HgCs4P2 (No. 166) / GAM / elastic Debye temperature 104.4 K
YZr3 (Pmm2) / MACE-MPA-0 (machine-learned potential) / formation energy 0.06 eV/atom
InLaSi2 (No. 164) / PBEsol / bulk modulus 72 GPa
Ir4Sb4TeSe3 (No. 146) / vdW-DF (remark: doubtful: it includes the strain energy of another functional's geometry) / formation energy -0.15 eV/atom
ordered Ga0.25Al0.75N (No. 156), +0.75% uniaxial strain along [0001] / HSE06+BSE / refractive index at 589 nm with excitons 2.234
ordered Sn0.125Ge0.875 (No. 146) / WC / density of states within about 0.2 eV of the Fermi level 0.250 states/eV per atom
PdPt2Cr (No. 123) / r²SCAN (remark: without LO-TO splitting) / highest zone-center phonon 218 cm-1
AgSnGaF6 (P312), at 20 GPa / r²SCAN (remark: doubtful: two programs disagree under PBEsol) / lattice constant a 5.707 Å / lattice constant c 3.785 Å